Computed values

| crystal | case | theory | remark | result |
|---|---|---|---|---|
| hydroxyl-covered (111) facet of bixbyite-structured Y2O3 carrying 3.1 bridged OH groups per square nanometer, after taking up 1.0 HCl per square nanometer | reaction HCl(g) → HCl(surface, split or whole), 1.94 nm² cell | HSE06//r²SCAN+rVV10 | not checked against measurements; a rebuilt layer, which a real surface needn't reach | average ΔE of reaction over the coverage range from zero to the present coverage -2.45 eV; interval-averaged reaction energy (coverage from 0.5/nm² to the current coverage) -2.23 eV |
| Au(111) surface carrying 6.9 adsorbed oxygen atoms per nm², with no termination before adsorption | reaction H2O(g) → O(surface) + H2(g), 0.87 nm² cell | RPBE//r²SCAN+rVV10 | r2SCAN+rVV10 missed its lab check; a rebuilt layer, which a real surface needn't reach | average ΔE of reaction over the coverage range from zero to the present coverage 2.61 eV |
| silicon (100)-(2×1) with a single bromine on each dimer atom, after 6.8 Br per nm² are replaced by fluorine | reaction Br(surface) + HF(g) → F(surface) + HBr(g), 1.18 nm² cell | HSE06//r²SCAN+rVV10 | r2SCAN+rVV10 missed its lab check on metals | average ΔE of reaction over the coverage range from zero to the present coverage -0.16 eV; interval-averaged reaction energy (coverage from 5.1/nm² to the current coverage) -0.12 eV |
| Nb(110) surface carrying 4.3 adsorbed nitrogen atoms per nm², with no termination before adsorption | reaction 1/2 N2(g) → N(surface), 0.92 nm² cell | r²SCAN+rVV10 | this method missed its lab check | average ΔE of reaction over the coverage range from zero to the present coverage -3.08 eV; interval-averaged reaction energy (coverage from 3.3/nm² to the current coverage) -2.96 eV |